Simulation summary

crystal; case; method; remark; reverse E_a relative to isolated adsorbed products [eV]
MoCl5* dissociation to MoCl4* + Cl* on O/Mo(110) with 10.7 O atoms/nm²; 1.12 nm² surface supercell; r2SCAN+rVV10//rev-vdW-DF2; "the same calculation in rev-vdW-DF2 missed its lab check on clean surfaces' barriers; it may split as it lands; a ligand has nearly left the adsorbed molecule; the layer has a lower arrangement that the search missed; the layer rearranges into a higher form than its reference, and a lower one may exist; further bonds break past the saddle"; 2.36